Simulation summary

## Cu₃Ru₄O₁₂ (301) surface in Im3̄, cubic
DFT (r2SCAN) results
γ_surf: 1.51 J m-2

## NbGaGe in Fdd2, (101) surface
DFT (r2SCAN) results
γ_surf: 1.71 J m-2

## Ag₈Ga₇SbO₁₆ (1̄11) surface in P1, triclinic
DFT (r2SCAN) results
remark: may be polar
γ_surf: 0.75 J m-2

## cerium(IV) germanate (CeGeO₄) in I4₁/amd, tetragonal, (310) facet
DFT (r2SCAN) results
γ_surf: 0.91 J m-2

## Ho₂NiAl₈ (103) surface in P4/mmm, tetragonal, non-spin-polarized
DFT (r2SCAN) results
γ_surf: 1.34 J m-2

## ferroelectric orthorhombic hafnium oxide (110) surface
r2SCAN+rVV10 results
γ_surf: 2.03 J m-2

## Mg₅Au₄Ge (110) surface in P4/mmm, tetragonal
DFT (r2SCAN) results
γ_surf: 0.84 J m-2

## RbInTe₂ (110) surface in I4/mcm, tetragonal
r2SCAN+rVV10 results
remark: may be polar
γ_surf: 0.76 J m-2